Simulation summary

| Formula | Space group | Case | Theory | Remark | Result |
|---|---|---|---|---|---|
| tin disulfide | #122 | neutral sulfur monovacancy (V_{S}), Sn-rich case, periodic cell with 30 atoms | PBEsol | doubtful: it includes the strain energy of another functional's geometry | defect formation energy 0.61 eV |
| NiBaSe₂ | #166 | antimony substituting for selenium (Sb_{Se}), on 1 of 16 sublattice sites | PBEsol | - | unit-cell edge length a 4.131 angstrom; c-axis length 19.20 angstrom; mean distance between the dopant and its 3 nearest neighbours 2.570 angstrom; change in cell volume per atom 0.727 % |
| ZrHfSi₂O₈ | #119 | neutral silicon monovacancy (V_{Si}) (site 1 of 2), 36-site supercell | TPSS | - | theoretical maximum gap around the Fermi energy 3.662 eV; theoretical HOMO-LUMO energy gap ΔEHL 0.063 eV |
| hcp cobalt | - | (101̄0)-oriented surface, 10.6 Å thick film | RPBE | - | magnetic moment 1.64 μB per atom |
| W₂NbS₆ | - | two-dimensional (2D) nanosheet | r2SCAN+SOC | - | work function 5.92 eV |
| ordered Si₀.₅Ge₀.₂₅Sn₀.₂₅ | #160 | (112̄0)-oriented surface, 4.1 Å slab, dangling bonds saturated with H | PBE | - | distance between the slab's top and bottom atomic planes, not counting H 2.205 angstrom; shortest distance between non-H atoms 2.363 angstrom |
| GaAlCu₂Se₄ | #82 | bismuth substituting for selenium (Bi_{Se}), on 1 of 16 sublattice sites | r²SCAN | doubtful | net μ_spin per cell 0.111 μ_B; max. atomic spin moment ms 0.021 μ_B |
| AlGaPAs | #25 | neutral phosphorus monovacancy (V_{P}) (site 2 of 3), 24-atom cell, chemical potentials of the pure elements | PBEsol | doubtful: the cells may differ in a second way, such as a distortion that only some of them made, so their differences needn't come from the stated change | defect formation energy 3.28 eV |